Computed values

Calculations on the neutral Vac_Mg defect in cubic TlHgYMg in F-43m, No. 216 (32-atom supercell, referenced to the pure elements) with MACE-MPA-0+D3(BJ) (machine-learned potential) yield a formation energy of 1.24 eV.

Calculations on the neutral Vac_Al defect (site 2 of 3) in trigonal Al3InB2P6 in P3m1, No. 156 (36-atom supercell, referenced to the pure elements) with mBEEF (remark: doubtful: it includes the strain energy of another functional's geometry) yield a formation energy of 4.82 eV.

With PET-MAD-S 1.6 (machine-learned potential), we obtain for the neutral Cu_Sn defect in orthorhombic Sn4CuPd in Fmmm, No. 69 (24-atom supercell, referenced to the pure elements) a formation energy of 0.19 eV.

With HSE06 hybrid DFT, we obtain for the neutral Mo_Ta defect in trigonal Mo2TaSe2Te4 in P3m1, No. 156 (36-atom supercell, referenced to the pure elements) (remark: doubtful: it includes the strain energy of another functional's geometry) a formation energy of 0.74 eV.